Calculated properties

We ran RPBE on r²SCAN geometries on one impact of a neutral 25 eV Ar atom on Si(100)-(2×1), with one H on each dimer atom, after adding 5.1 HF per nm² (incident along the normal, aimed at a point 0.1 Å from the highest Si atom, on a line that passes 1.17 Å from H 1.0 Å above the top and 1.29 Å from H 0.5 Å above the top, slab at 0 K) (remark: not checked against measurements; a longer run might end differently; one trajectory, not a mean) and found that its net energy change of the relaxed slab plus any departed species at rest, relative to the pristine slab and the free projectile is 2.96 eV.